Computed values

pristine Mo(110), surface Mo atom (bonded to 10 Mo, and to Ti and Cl of the adsorbate; level with the adsorbate-free surface's top heavy atom; one of 3 alike) beside the adsorbed product of the step TiCl4 → TiCl3* + Cl*, coverage 0.89 per nm² | r²SCAN+rVV10 (remark: the product may have lower forms) | Mo-Mo bond length (min): 2.63 Å | Mo-Mo bond length (max): 3.20 Å | interatomic distance of the Mo-Ti bond (substrate to adsorbate): 2.59 Å | interatomic distance of the Mo-Cl bond (substrate to adsorbate): 2.61 Å